Calculated properties

| formula | space group | case | functional | remark | result |
|---|---|---|---|---|---|
| H2SO5-mediated oxidation of the SiGe model compound SiH(GeH3)2–H at the Si–H bond in water | - | concerted oxidation pathway, 3 extra explicit waters, 1 mol L⁻¹ pre-associated etchant | ωB97M-V/SMD//B3LYP-D4 | this method missed its lab check; probably too high, as this functional overestimates saddles with a long O-O bond | Gibbs energy of the transition state relative to the separated reactants (Si-O forms, H-O forms, Si-H breaks, O-O breaks and H transfer, 25 °C) 139.3 kJ/mol |
| splitting of SiHOC(CH3)(CHC(CH3)(O))* on Ir(100) into co-product adsorbates acetylacetonate (acac*) and SiH* | - | acac: acetylacetonate | harmonic transition-state theory on r2SCAN+rVV10//rev-vdW-DF2 | the same calculation in rev-vdW-DF2 missed its lab check on barriers | log10 of the forward rate constant in s⁻¹ (200 °C) 9.6; log10 of the forward rate constant in s⁻¹ (300 °C) 10.2; log10 of the forward rate constant in s⁻¹ (400 °C) 10.6; log10 of the backward rate constant in s⁻¹ (300 °C, per site at unit coverages) 4.1 |
| clean (100) surface of silicon with p(2×2) ordering of buckled dimers | - | C atom (in C5H5; bonded to H and 2 C, and to Si of the surface; one of 2 alike) of the adsorbed product of the step MgCp2 → Mg(C5H5)* + C5H5*, coverage = 0.85/nm2 | r2SCAN on r2SCAN+rVV10 geometries | the product may have lower forms | Bader charge of C (ground state) -0.43 e |
| amorphous In-Ga-Zn oxide (In:Ga:Zn = 2:1:2) | - | In atom (neighbours O at 2.03, 2.12, 2.27, 2.34 and 2.53 Å; H at 1.80 Å; nearest metal Ga at 3.08 Å; 1.8 Å from the defect) at an O vacancy with one H 3.5 Å away (charge -1; as H on metal; the missing O was bonded to 2 In and 1 Zn; the metals nearest to the vacant site are In at 1.6 Å, Zn at 1.7 Å, Zn at 1.8 Å, In at 3.6 Å and Zn at 4.0 Å) | LAK ΔSCF on r2SCAN geometries | not checked against measurements; a learned potential made the glass; metals trap two of the electrons, and in HSE06 such forms are almost never as stable as charge +1; without the cell's charged background, about 0.2 eV higher per unit of positive charge | core-level In 3d binding-energy shift (relative to its element's mean in the defect-free film) 0.12 eV |
| amorphous In-Ga-Zn oxide (In:Ga:Zn = 1:2:1) | - | O atom (bonded to 2 In, 1 Ga and 1 Zn; 2.69 Å from the defect) at an O vacancy holding one H (charge -1; as H on metal; the missing O was bonded to 1 In, 1 Ga and 1 Zn; nearest metals In at 1.6 Å, Zn at 1.9 Å, Ga at 2.1 Å, Ga at 3.1 Å and Ga at 3.3 Å) | r2SCAN | such values missed their lab check; a learned potential made the glass; it may ionize in a larger cell; metals trap two of the electrons, and in HSE06 such forms are almost never as stable as charge +1; includes a lasting rearrangement of the glass | quadrupole coupling C_Q of ¹⁷O 5.05 MHz; field-gradient asymmetry η 0.15 |
| β-ZrF4(-111) surface | - | ligand transfer F* + Ga(NMe2)3 → NMe2* + GaF(NMe2)2, which hands NMe2 to a top Zr atom (originally bonded to 6 F), surface area of 1.80 nm² per cell | HSE06-D3(BJ)//r2SCAN+rVV10 | not checked against measurements | adsorption energy before reaction (negative if bound) -1.49 eV; reaction energy (from the separated reactants to the separated products) 0.08 eV; reaction energy (from the separated reactants to the adsorbed products, before desorption) -0.91 eV; desorption energy of the gaseous product 0.99 eV |
| an O vacancy near the interface of orthorhombic HfO2(100) on amorphous SiO2 | - | 5.7 Å into the amorphous SiO2 from interface 1, at a site bonded to 2 Si | HSE06 | one site in one model | net spin moment (charge state +2) 0.00 μB; shortest distance across the vacancy, Si-Si (charge state +2) 3.15 Å |
| amorphous 3:1:1 indium-gallium-zinc oxide | - | In atom (bonded to 6 O; 3.80 Å from the defect) at interstitial H (charge -1; as a hydroxyl; nearest metals Zn at 2.5 Å, Ga at 2.7 Å, In at 2.7 Å, Zn at 2.7 Å and In at 2.9 Å) | r2SCAN | such values missed their lab check, which had only other elements; a learned potential made the glass; it may ionize in a larger cell; metals trap two of the electrons, and in HSE06 such forms are almost never as stable as charge +1 | quadrupole coupling C_Q of ¹¹⁵In -299 MHz; field-gradient asymmetry η 0.74 |
| GaN (gallium nitride) | - | In_Ga–B_Ga center, charge 0, atom: B with 4 N at 1.62 to 1.69 Å, part of the defect | r2SCAN | - | Bader charge of B (ground state) 2.18 e |
| m-zirconia | - | Ni_Zr defect, N↑ − N↓ equivalent to 2 μB at q = -2 and 1 μB at q = -3 | r2SCAN | one vibration describes it poorly; one charge would lose its carrier to a band; from an extrapolated curve; such values missed their lab check | Huang Rhys factor (charge -3, from the geometry of charge -2) 62 |
| Si-Si oxidation step for Si in NH3/H2O2/H2O solution (cluster model: Si(SiH3)2F-SiH3) | - | 3 extra waters included explicitly, relative to the preassociated etchant at 1 M, multistep oxidation path | r2SCAN-D4/SMD//B3LYP-D4 | this method missed its lab check; in ωB97M-V/SMD it lies below a neighboring minimum, so is no barrier from that side | Gibbs energy of the first transition state relative to the separated reactants (Si-O forms and H transfer, 25 °C) 20.5 kJ/mol |
| MgO (magnesium oxide) | - | H_i–B_Mg center, charge +1, spin 1/2, about Cs symmetry, nucleus: Mg with 6 O at 2.07 to 2.12 Å, 4.69 Å from the atom with the most spin | HSE06 | this charge is never the stable one; the isotropic part lacks core polarization | principal ²⁵Mg hyperfine value (smallest in size) -5.78 MHz; principal ²⁵Mg hyperfine value (middle in size) -5.78 MHz; principal ²⁵Mg hyperfine value (largest in size) -7.61 MHz |
| sinoite (disilicon dinitride oxide) | - | Ar_i defect, in the lowest-lying minimum on its diffusion path | HSE06 | not checked against measurements | lowest principal value of the elastic dipole (positive if it expands the crystal) (charge 0) 9.6 eV; middle principal value of the elastic dipole (positive if it expands the crystal) (charge 0) 11.6 eV; highest principal value of the elastic dipole (positive if it expands the crystal) (charge 0) 14.4 eV |
| monoclinic hafnium oxide | - | S_O–C_O center, q = +1, S = 1/2, 3-fold and 3-fold coordinated O sites with mean Hf–O distances of 2.08 and 2.08 Å, approximate C1 symmetry | PBEsol on HSE06 geometries | - | net spin on all the C atoms 0.55 electrons; net spin on all the Hf atoms 0.12 electrons; net spin on all the O atoms 0.19 electrons; net spin on all the S atoms 0.13 electrons |
| amorphous In2O3 | - | In atom (bonded to 5 O at 2.07 to 2.24 Å), defect-free, quenched sample 5 | r2SCAN with semicore states | such values missed their lab check, which had only other elements; a learned potential made the glass | quadrupole coupling C_Q of ¹¹⁵In -244 MHz |
| amorphous 10:1:1 indium-gallium-zinc oxide | - | Zn atom (bonded to 4 O and 1 H; to 4 O without the defect; 2.19 Å from the defect) at interstitial H (charge -1; as H on metal; nearest metals In at 1.7 Å, Zn at 2.2 Å, Ga at 3.0 Å, In at 3.1 Å and In at 3.5 Å) | r2SCAN | such values missed their lab check; a learned potential made the glass; usually not the lowest form at this charge; includes a lasting rearrangement of the glass | quadrupole coupling C_Q of ⁶⁷Zn -16.7 MHz; field-gradient asymmetry η 0.82 |
| diffusion of the pair of substitutional Zn and a vacancy on Ni sites along the Σ3 (112)[1-10] symmetric tilt grain boundary in CsCl-type NiAl | - | - | RPBE | not checked against measurements; a path might leave an antisite behind; a lower path may exist | migration barrier (along [1-10]) 2.15 eV; migration barrier (along [11-1]) 2.71 eV; migration barrier in the easiest direction minus the bulk's -0.27 eV; migration barrier in the easiest direction minus the bulk's, plus the segregation energy -0.73 eV |
| α-cristobalite SiO2(101) with 4.9 single silanols per nm² | - | band of the skeletal bend at C bonded to O and Ru (mixed with the symmetric Ru-C stretch of C bonded to O and Ru; skeletal bend at Ru bonded to six C and O; the 2nd highest in wavenumber of 3 such; one mode per cell) at the reacting site after the step Ru(chd)(CO)3 → Ru(chd)(CO)2* + CO (chd = 1,3-cyclohexadiene), 1.6 nm² cell | PBEsol | not checked against measurements; the product may have lower forms | infrared intensity (per cell, field normal to the surface) 0.8 km/mol |
| amorphous In-Zn-O with In:Zn = 5:1 | - | In atom (bonded to 6 O; 2.97 Å from the defect) at an O vacancy (charge +2; the missing O was bonded to 4 In; nearest metals In at 2.0 Å, In at 2.5 Å, In at 2.9 Å, In at 3.0 Å and Zn at 3.2 Å) | HSE06 on r2SCAN geometries | such values missed their lab check, which had only other elements; a learned potential made the glass; includes a lasting rearrangement of the glass | quadrupole coupling C_Q of ¹¹⁵In -299 MHz |
| cuprite cuprous oxide | - | v_O–Zn_Cu center, ground-state configuration in each charge state | DD-r2SCAN | not checked against measurements | transition level above valence band (0/-1) 1.71 eV; pressure coefficient of the transition level's height above the valence band (0/-1) 9 meV/GPa; pressure coefficient of the transition level's depth below the conduction band (0/-1) 12 meV/GPa |
| VSi2 (vanadium disilicide) | P6222, hexagonal | C substituting for V in an off-center position | r2SCAN | not checked against measurements; only metastable, as the same atoms are lower as a pair | formation energy relative to that of C's most stable site (extreme Si-rich limit, where a native defect costs no energy) 0.94 eV |
| SiH2Cl2* → SiHCl2* + H* step on Si-terminated NbSi2(10-12) at a CH3O precoverage of 7.8 nm⁻² | - | in-plane cell area 1.53 nm² | rev-vdW-DF2 | not checked against measurements; the surface itself rearranges; an adsorbed state may be short-lived; it may split as it lands | reaction energy (each species adsorbed separately) 0.72 eV |
| Ni (nickel) | Fm-3m, cubic | ledge along [011] on the (100)-oriented surface, obtained from the unreconstructed stepped (5 -1 1) surface with single-layer steps and 6.1 Å terraces | r2SCAN+rVV10 on rescaled PBEsol geometries | this method missed its lab check | step formation energy per period 181 meV; step formation energy per length 73.9 meV/Å |
| gas-phase ligand-exchange reaction ScBr3 + Ga(CH3)3 → Sc(CH3)Br2 + Ga(CH3)2Br | - | - | r2SCAN-D4//ωB97X-D3(BJ) | not checked against measurements | reaction enthalpy at 298 K 58.4 kJ/mol |
| Al(CH3CH(CH2)CH3)2F adsorbed on the Al-terminated Ni2Al3(10-11) surface | - | - | rev-vdW-DF2 | this method missed its lab check | adsorption energy (negative if bound) -2.15 eV; formation energy (against Al(s), CH4(g), HF(g) and H2(g)) 1.64 eV |
| amorphous 3:1:2 indium-gallium-zinc oxide | - | Ga atom (bonded to 4 O; 3.72 Å from the defect) at interstitial H (charge -1; as H on metal; nearest metals Zn at 1.6 Å, Zn at 1.8 Å, Zn at 3.0 Å, Zn at 3.6 Å and Ga at 3.7 Å) | HSE06 on r2SCAN geometries | such values missed their lab check; a learned potential made the glass; usually not the lowest form at this charge; includes a lasting rearrangement of the glass | quadrupole coupling C_Q of ⁷¹Ga 25.4 MHz |
| reaction Hf(Cp)* → Hf* + (Cp)* on Si-terminated HfSi(210) (axes b < c < a) | - | - | RPBE//rev-vdW-DF2 | this method puts whole depositions too far uphill | reaction energy (each species adsorbed separately) 1.68 eV |
| a P vacancy near the interface of Al2O3 on In-terminated InP(001) | - | 2.0 Å into the InP from interface 1, the upper cation-terminated (001) face of InP against Al2O3 | HISS | one site in one model; one charge is only metastable; includes a wider rearrangement of the stack; the same calculation in HSE06 missed its lab check | transition level above valence band of InP (+2/+1) -0.46 eV |
| h-boron nitride | P63/mmc, hexagonal | Mg_B–C_N center, at the measured lattice, charge 0, C1 symmetry, atom: the defect's C, with 2 B and 1 Mg as neighbours | r2SCAN | - | single-atom (Einstein) wavenumber (stiffest axis, with all other atoms held) 1116 cm-1; single-atom (Einstein) wavenumber (middle axis, with all other atoms held) 627 cm-1; single-atom (Einstein) wavenumber (softest axis, with all other atoms held) 312 cm-1 |
| beta-gallium oxide | - | Li_i–Fe_Ga center, ground-state configuration in each charge state | r2SCAN | the supercell may bias an open shell's anisotropy; not checked against measurements | lowest principal value of the elastic dipole (positive if it expands the crystal) (charge 0) 4.9 eV; middle principal value of the elastic dipole (positive if it expands the crystal) (charge 0) 10.4 eV; highest principal value of the elastic dipole (positive if it expands the crystal) (charge 0) 15.1 eV |
| gaseous NiI2 | - | name: nickel diiodide | binary-encounter-Bethe (BEB) theory on Hartree-Fock orbitals with an ωB97M-V threshold | not checked against measurements | electron-impact ionization rate coefficient (Maxwellian electrons, kT = 2 eV) 5.9e-16 m³/s |
| clean Mo(110) | - | band of the antisymmetric C-H stretch of CH3 bonded to C (mixed with the C-H stretch of CH bonded to two C and two Mo; one mode per cell) at the reacting site after the step Pt(MeCp)Me3 → Pt(MeCp)Me2* + Me*, in-plane cell area of 1.1 nm² | rev-vdW-DF2 | other bonds also changed, which the equation doesn't show; the product may have lower forms | mean length of the stretching bonds 1.103 Å |